DFT results

We ran PBE+D3(BJ) on Mo1 S2 Se2 W1 (P-6m2) (-2% uniaxial strain parallel to [1-100]) and found that its energy relative to the unstrained structure is 5.000 meV per atom and its axial stress under uniaxial loading (tensile positive) is -4.378 GPa.